| Formula | Symmetry | Case | Method | Remark | Smallest In-N bond distance in the core region [angstrom] | Longest In–N bond length in the core [angstrom] |
|---|---|---|---|---|---|---|
| indium nitride | P6₃mc, No. 186 | undissociated basal screw dislocation, Burgers vector 1/3⟨11-20⟩, line along ⟨11-20⟩, core structure: shuffle set, in the middle of a six-membered ring, dipole array with cores 17 Å apart | r2SCAN meta-GGA | not checked against measurements; the cell has little or no gap, so it may not be converged | 2.15 | 2.30 |